First-principles data

Calculations on PN2F5 (P1, #1) with HSE06+D3 (remark: doubtful) yield a CBM effective mass of 2.74 m₀.
Calculations on Zn3InAlSe6 (R3) (-1.5% biaxial strain in the (0001) plane) with DFT (r2SCAN) yield an E_onset (α = 10 μm⁻¹) of 3.359 eV, a spectral reflectance at 589 nm of 22.87 %, an index of refraction n for 589 nm light of 2.827, an extinction coefficient k at 589 nm of 0.126, an index of refraction n for 193 nm light of 2.341 and an extinction coefficient k at 193 nm of 2.050.